Calculated properties

r2SCAN+rVV10 run on pristine Ru(0001) slab, band of the wag of CH2 bonded to O and Ru (one mode per cell) at the reacting site after the step OMe* → H2C=O* + H* (earlier: OMe is adsorbed alone), 1.0 nm² surface cell (remark: the product may have lower forms) finished: share of the named motion in the band = 75 %
rev-vdW-DF2 run on hydroxylated α-Al2O3(0001), with 15.3 bridging OH per nm², band of the umbrella of CH3 bonded to Al (2 modes per cell) at the reacting site after the step O-SiMe3* + AlMe3 → O-AlMe2* + SiMe4 (earlier: SiMe3(NMe2) binds at O-H and loses NMe2 as HNMe2), 1.4 nm² cell (remark: not checked against measurements; the product may have lower forms) finished: infrared intensity (per cell, field normal to the surface) = 31 km/mol
RPBE on r2SCAN geometries run on ZrSi2 (Cmcm), Sn migration by the vacancy mechanism, on Si's site, paired with a vacancy of Si, axes c < a < b, rich limits set by the pure elements or spontaneous vacancies, ignoring other compounds (remark: the same calculation in r2SCAN missed its lab check; diffusion in real samples may be far faster) finished: activation energy of diffusion with equilibrium vacancies (Zr-rich) = 0.87 eV, activation energy of diffusion with equilibrium vacancies (Si-rich) = 1.70 eV
r2SCAN+rVV10 run on a-Al3O3N, one Kr atom, at one cell's bottleneck, in a ring of 5 Al, 2 N and 3 O atoms, centred 1.84 Å from the nearest atom of the undisturbed glass, closest contact Kr to N 2.47 Å, at the transition state (remark: a learned potential made the glass; bonds of the glass change; a lower path may be missing) finished: Bader charge of Kr = -0.14 e, largest displacement of an atom of the glass = 0.83 Å, strain energy of the glass = 2.20 eV
LC-ωPBE-D3(BJ)/SMD//B3LYP-D4 run on aqueous cleavage of the Si-N bond of Si(OPO(OH)2)(OH)2-NHSiH3 (a cluster model of nitride in phosphoric acid) by HF with HCl, 1 M pre-complexed etchant, +3 explicit H2O, associative route (remark: this method missed its lab check; ωB97M-V's Si-N barriers are far below those from measured etch rates) finished: Gibbs energy barrier at 25 °C (largest rise from the reactants or any minimum reached first) = 25.1 kJ/mol, log10 of the Eyring rate per bond in s⁻¹ (25 °C, 1 mol/L of preassociated etchant) = 8.4
r2SCAN+rVV10//rev-vdW-DF2 run on reaction 2 Co(iPr-amd)2(g) + 1/2 Si2Cl6(g) → Co2Si(s) + 7/2 CH3CH(CH3)NC(CH3)NC(CH3)CH3(g) + CH3CHCH2(g) + 1/2 CH3CN(g) + 3 HCl(g) + 1/2 NH3(g), iPr-amd: N,N'-diisopropylacetamidinate (remark: this method missed its lab check, putting depositions too far uphill) finished: electronic reaction energy = 4.47 eV, reaction free energy with each gas at 1 bar (200 °C) = -1.11 eV, reaction free energy with each gas at 1 bar (300 °C) = -2.13 eV, reaction free energy with each gas at 1 bar (400 °C) = -3.15 eV
HSE06 run on wurtzite GaN (P63mc), Cd on Ga's site next to Cd on Ga's site, charge -1, spin 1/2, about Cs symmetry, nucleus: Cd with 4 N at 2.15 to 2.19 Å, part of the defect, 2.19 Å from the atom with the most spin, the lower in isotropic coupling's size of 2 such (remark: the isotropic part lacks core polarization) finished: principal ¹¹¹Cd hyperfine value (smallest in size) = 195 MHz, principal ¹¹¹Cd hyperfine value (middle in size) = 276 MHz, principal ¹¹¹Cd hyperfine value (largest in size) = 277 MHz
r2SCAN+rVV10 run on α-cristobalite SiO2(101) with 4.9 single silanols per nm², C atom (in C7H9MgO3; bonded to H and 2 C; C-C 1.37 to 1.50 Å) of the adsorbed product of the step O-Mg(EtCp)* + O3 → O-Mg(EtCpO3)* (earlier: Mg(EtCp)2 binds at O-H and loses EtCp as EtCpH), coverage 0.61 per nm² (remark: the product may have lower forms) finished: bond length C-H = 1.08 Å, height above the adsorbate-free surface's top heavy atom = 2.1 Å
r2SCAN ΔSCF on HSE06 geometries run on amorphous Al2O3/amorphous InGaZnO4 heterostructure, O atom (bonded to 1 H at 1.00 Å and 3 Ga at 1.95 to 2.12 Å; bonded to the added H; 4.1 Å into the amorphous InGaZnO4 from the interface) at N on O's site with added H (charge +6; 3.7 Å into the amorphous InGaZnO4 from the interface) in a stack (remark: atoms' shifts narrowly missed their lab check; one small model of the interface; includes a wider rearrangement of the stack; an unsure alignment; atoms move off their sites) finished: core-level O 1s binding-energy shift (relative to the mean line inside the amorphous InGaZnO4 without the defect) = 3.47 eV
r2SCAN+rVV10 run on a-Si3N4 surface model with 4.3 NH2 sites and 4.3 NH sites per nm², etch step (*N)2(*NH)Si(NH2) + HF(g) → (*N)2(*NH)SiF + NH3(g) (HF replacing NH2), Si center with Si-N distances of 1.71, 1.71, 1.81 and 1.85 Å before reaction, 1.71 Å bond cleaved, 1.16 nm² simulation cell (remark: not checked against measurements; a proton is already shared or passed in the adsorbed state; one patch of a glass that a learned potential made; one site of one small amorphous model; the surface is metastable, as it has a lower form) finished: adsorption energy before reaction (negative if bound) = -0.93 eV
HSE06 run on ferroelectric NbLiO3 (No. 161), point defect Au_Li, chemical potentials referenced to the elemental phases (remark: not checked against measurements) finished: formation energy with Fermi level in mid gap = 5.78 eV, most stable charge with Fermi level in mid gap = 0.00 e, formation energy with Fermi level at valence band top (charge +4) = -2.86 eV, formation energy with Fermi level at valence band top (charge +2) = 0.93 eV, formation energy with Fermi level at valence band top (charge 0) = 5.78 eV
ωB97M-V//ωB97X-D3(BJ) run on the gas-phase dissociation LaH(iPr)2 → La(iPr)2 + H (remark: not checked against measurements) finished: bond dissociation energy at 0 K = 3.09 eV
RPBE run on substitutional Co on Ni sites at the NiAl(110)/O-terminated α-quartz SiO2(0001) coincidence interface, one solute atom per 1.74 nm², with SiO2 strained 2.9% and 0.8% to fit a 15:8 surface-cell match at 30° rotation (remark: the same calculation in r2SCAN missed its lab check; an idealized interface, with no sites tried inside the SiO2; the partner has distorted; the conductor would break within itself first; the fracture surfaces are metastable; the bare oxygen-rich face may have a lower form) finished: Rice-Wang change in the work of separation per solute atom (negative if embrittling) (solute on the NiAl fracture surface) = -0.07 eV
DD-PBE0 on r2SCAN geometries run on interstitial Ag atom in porous organosilicate glass (SiCOH) with two methyls per three Si atoms, q = 0, ensemble mean over amorphous models, lowest-energy site in each (remark: not checked against measurements; the glass is a bond-switching model) finished: solution energy (against a free Ag atom) = 0.10 eV
r2SCAN+rVV10 run on a rearranged form of hydroxylated tetragonal SrTiO3(001), SrO-ended, with OH that bridge two Sr and lattice OH, after replacing 6.6 OH per nm² by Cl, 1.21 nm² cell (remark: a rebuilt layer, which a real surface needn't reach; from a provisional projection) finished: mean ICOHP of the intact back bonds to O before the modification (lifted surface Sr bonded to 4 Cl of the added atoms) = -0.90 eV, mean ICOHP of the intact back bonds to O after the modification (lifted surface Sr bonded to 4 Cl of the added atoms) = -0.93 eV
r2SCAN+rVV10 run on H-terminated Ge(001)-(2×1) except at the reaction site, reaction Si2Cl6(g) → Si2Cl5* + Cl* (dissociative adsorption) at the two atoms of one dimer (bare Ge and bare Ge), 2.56 nm² supercell (remark: this method missed its lab check on barriers; a barrierless path may exist) finished: activation barrier (from the adsorbed state) = 0.42 eV, transition-state energy (relative to the separated reactants) = -0.10 eV, reverse barrier = 1.82 eV, overall barrier (largest rise from any state to a later one) = 0.42 eV